{"compound": "Ba2AgAuAs2", "space_group": "No. 187", "method": "DFT-PBE", "remark": "doubtful", "density of electronic states g(E) within roughly 0.2 eV on either side of the Fermi level [states/eV per atom]": 0.043}
{"compound": "HfZrC2", "space_group": "No. 166", "method": "DFT-PBEsol", "density of electronic states g(E) within roughly 0.2 eV on either side of the Fermi level [states/eV per atom]": 0.151, "average Fermi velocity [10⁵ m/s]": 5.761}
{"compound": "boron monophosphide", "space_group": "No. 187", "method": "GFN1-xTB (tight binding)", "density of electronic states g(E) within roughly 0.2 eV on either side of the Fermi level [states/eV per atom]": 0.417, "average Fermi velocity [10⁵ m/s]": 10.35, "energy relative to zinc blende [meV/atom]": 1159}
{"compound": "Si4GeSn3", "space_group": "No. 8", "system": "biaxial ε∥ = -1.5%, (001) plane", "method": "DFT (r2SCAN)", "density of electronic states g(E) within roughly 0.2 eV on either side of the Fermi level [states/eV per atom]": 0.104, "energy relative to the unstrained structure [meV/atom]": 4.802, "direction-averaged in-plane stress σip (positive for tension) [GPa]": -1.949}
{"compound": "FeOsBi2I2", "space_group": "No. 10", "system": "biaxial ε∥ = +1.5%, (100) plane", "method": "DFT-PBEsol", "density of electronic states g(E) within roughly 0.2 eV on either side of the Fermi level [states/eV per atom]": 0.659, "spin polarisation of the electronic states near the Fermi level [%]": -8.86, "largest single-site spin moment (m_max) [μB]": 0.794, "energy relative to the unstrained structure [meV/atom]": 4.062, "direction-averaged in-plane stress σip (positive for tension) [GPa]": 1.746}
{"compound": "HfZrSe4", "space_group": "No. 166", "method": "DFT-PBEsol", "density of electronic states g(E) within roughly 0.2 eV on either side of the Fermi level [states/eV per atom]": 0.355}
{"compound": "iron palladium", "space_group": "No. 166", "method": "DFT-PBEsol", "density of electronic states g(E) within roughly 0.2 eV on either side of the Fermi level [states/eV per atom]": 0.938, "average Fermi velocity [10⁵ m/s]": 3.642, "spin polarisation of the electronic states near the Fermi level [%]": -68.91, "largest single-site spin moment (m_max) [μB]": 2.966, "experimental value": "FePd (CuAuI type, P4/mmm): ordered moment 2.85 μB (for Fe)"}
{"compound": "RhCoNi2", "space_group": "No. 12", "method": "DFT-PBE", "density of electronic states g(E) within roughly 0.2 eV on either side of the Fermi level [states/eV per atom]": 1.225, "average Fermi velocity [10⁵ m/s]": 2.925, "spin polarisation of the electronic states near the Fermi level [%]": -48.15, "largest single-site spin moment (m_max) [μB]": 1.657}